- monoclinic HfO2 (space group P21/c), S on O's site next to W on Hf's site: HSE06 (remark: a level of S_O–W_Hf may be missing) total magnetisation (charge state +4) 0 Bohr magnetons, total magnetisation (charge state +2) 0 Bohr magnetons, total magnetisation (charge state +1) 1 Bohr magnetons, total magnetisation (charge state 0) 2 Bohr magnetons, total magnetisation (charge state -1) 3 Bohr magnetons